- bare Ge(100) slab with p(2×2) dimer buckling, surface Ge atom (bonded to 3 Ge, and to Cl of the adsorbate; 0.7 Å below the adsorbate-free surface's top heavy atom) beside intact adsorbed MoO2Cl2, areal coverage of 0.78 per square nanometer: r²SCAN+rVV10 smallest bonded Ge–Ge distance 2.45 Å, max. Ge-Ge bond distance 2.46 Å, Ge–Cl(ads) bond length 2.44 Å